First-principles data

half-monolayer (2×1) phase of O in triply coordinated sites on Mo(110), O atom (bonded to C) of intact adsorbed CO, surface coverage 0.89 nm⁻² / RPBE ΔSCF on r²SCAN+rVV10 geometries (remark: not checked against measurements) / ΔBE(O 1s) vs. O bonded to C in CO(g) (adsorbate-free surface work function Φ added) -6.31 eV
gaseous SiMe3(O2CH), name: (formato)trimethylsilane / binary-encounter-Bethe (BEB) theory on Hartree-Fock orbitals with an ωB97M-V threshold (remark: not checked against measurements) / maximum total electron-impact ionization cross section 15.6 Å² / E(σ$_{max}$) for electron-impact ionization 80 eV
bixbyite diindium trioxide [Ia-3], substitutional Ti on the In site, +1 charge state, on the C2 indium site / DFT-HSE06 / on-site IFC of Ti (softest axis) 18.7 eV/Å² / intermediate principal on-site spring constant k$_{mid}$ of titanium 19.6 eV/Å² / largest eigenvalue of the on-site force-constant matrix of Ti 20.2 eV/Å²
gaseous MnBr(CO)5 / PBE0-D3(BJ) / electric dipole moment 3.02 D / E(HOMO) -7.32 eV / calculated ΔE$_{HOMO}$-LUMO 5.09 eV / zero point energy 117.7 kJ mol⁻¹ / molar entropy under standard conditions of pressure, 298 K 471 J/(mol K) / harmonic IR peak position of the most intense band 2156 cm-1